Calculated properties

Within DD-PBE0, cotunnite-type CaH2 (Pnma) is found to have a calculated VBM–CBM gap of 4.58 eV. Within r²SCAN, Ga5 In1 Sb7 Tl1 (No. 160) is found to have a minimum optical phonon frequency ω<sub>min</sub> at the Γ point (imaginary modes negative) of 20.17 cm^-1. Cd3 Mg1 S1 Se3 (No. 160) was studied in HSE, where its minimum optical phonon frequency ω<sub>min</sub> at the Γ point (imaginary modes negative) equals 31.06 cm^-1. Within PET-OMat-S (machine-learned potential), Mo2 N3 Ti2 (No. 139) is found to have a C<sub>44</sub> of 117.9 GPa, a Poisson's ratio from the Hill-averaged bulk and shear moduli of 0.256, a polycrystalline longitudinal elastic wave velocity v<sub>l</sub> of 8.135 km/s, a speed of sound (shear waves, polycrystal) of 4.661 km/s and a Debye temperature derived from elastic moduli of 698.6 K. Cd1 Ga2 S3 Se1 (No. 1) was studied in r²SCAN, where its static dielectric constant equals 9.0. Within HSE, MoNiGa (I4mm) (remark: without LO-TO splitting) is found to have a highest Γ-point phonon frequency of 245 cm^-1. I1 Mg1 Sb1 Se2 (No. 12) ([100] axis strained by +1.6%, remaining dimensions unchanged) was studied in HISS, where its calculated VBM–CBM gap equals 2.19 eV. K3Ta2SbO9 (P-3m1) was studied in r²SCAN, where its cell volume per atom equals 12.6 Å³ per atom. Within HSE, Ir3 Ni1 (No. 221) (remark: doubtful) is found to have a formation energy of 0.05 eV/atom. Within vdW-DF3-opt2, O6 Pb1 Sc2 Sn1 (No. 146) is found to have a cell volume per atom of 13.1 Å³ per atom. Within r²SCAN, ordered Sn<sub>0.75</sub>Ge<sub>0.25</sub>O<sub>2</sub> (No. 148) is found to have a calculated VBM–CBM gap of 1.62 eV. Ru2 V1 Zr1 (No. 123) was studied in optB86b-vdW, where its DOS near E<sub>F</sub> (about ±0.2 eV) equals 1.247 states/eV per atom and its ⟨v<sub>F</sub>⟩ equals 2.261 10⁵ m/s. Within Stillinger-Weber (force field), Zn4SSe2Te (I-42m) is found to have a C<sub>44</sub> of 41.06 GPa, a Poisson's ratio from the Hill-averaged bulk and shear moduli of 0.308, a polycrystalline longitudinal elastic wave velocity v<sub>l</sub> of 4.861 km/s, a speed of sound (shear waves, polycrystal) of 2.561 km/s and a Debye temperature derived from elastic moduli of 297.5 K. L12 ZrAl3 (Pm-3m) (on the lattice of ZrPt3) was studied in EAM (force field), where its minimum optical phonon frequency ω<sub>min</sub> at the Γ point (imaginary modes negative) equals 119.6 cm^-1. Cd4 Mg1 S3 Te2 (No. 8) was studied in PET-OMat-S (machine-learned potential), where its formation energy equals -0.67 eV/atom. Within GGA-PBEsol, Al3 B2 Ga1 Sb6 (No. 156) is found to have a cell volume per atom of 25.3 Å³ per atom.